DFT results

Task: estimate the optPBE-vdW result for Hg<sub>3</sub>ZnSe<sub>3</sub>Te in R3m, No. 160.
Answer: cell volume per atom 30.8 Å^3/atom